First-principles data

crystal	system	functional	remark	lower limit on log10 of the uptake rate on Cl-terminated Si normalized to that on SiO₂ at 400 °C	lower limit on log10 of the uptake rate on Cl-terminated Si normalized to that on SiO₂ at 500 °C	lower limit on log10 of the uptake rate on Cl-terminated Si normalized to that on SiO₂ at 600 °C	upper limit on the base-10 logarithm of the ratio of precursor uptake rates on chlorine-passivated silicon versus SiO₂ at 400 °C	upper limit on the base-10 logarithm of the ratio of precursor uptake rates on chlorine-passivated silicon versus SiO₂ at 500 °C	upper limit on the base-10 logarithm of the ratio of precursor uptake rates on chlorine-passivated silicon versus SiO₂ at 600 °C
Si(100)-(2×1), with one Cl on each dimer atom versus amorphous SiO2 with 4.1 OH per nm²	initial uptake of GeH4 with no inhibitor, precursor at 10 Pa	transition-state theory on rev-vdW-DF2//r²SCAN+rVV10 (no better than guessing on published processes)	this method missed its lab check on sticking probabilities; first steps on ideal surfaces, not a film's selectivity; one patch of a glass that a learned potential made; the limits are for a further step that takes 1 s or no time; the reference surface relaxed to a lower form; the slab has a lower form; this approach missed its lab check on selectivity; uptake on Cl-terminated Si is rough	-6.4	-7.2	-7.8	-0.4	-0.2	-0.1